First-principles data

r²SCAN gives the (010) face of Sr3PdCu (P2_1/m) (t_film = 8.3 Å) a mean density of states in a window of roughly ±0.2 eV centred on EF of 0.565 states/eV per atom.